First-principles data

Formula	Symmetry	Method	Mean atomic volume [Å^3/atom]
triclinic La2O2NF	P-1, triclinic	r2SCAN meta-GGA	16.8
tetragonal K2PdBr2Cl4	I4/mmm, tetragonal	HSEsol	26.8
monoclinic Y2NiCrO6	P21/c, monoclinic	r2SCAN meta-GGA	10.8
hexagonal Zr5Pb3Sn	P63/mcm, hexagonal	r2SCAN meta-GGA	23.1
L21 Rh2MnGe	-	r2SCAN meta-GGA	13.8
hexagonal NaHgSb	P63/mmc, hexagonal	GGA-PBE	30.6
LaY2Ge6	Imma	r2SCAN meta-GGA	22.2
Hf3Pd2CuAl3	P-62m	r2SCAN meta-GGA	16.9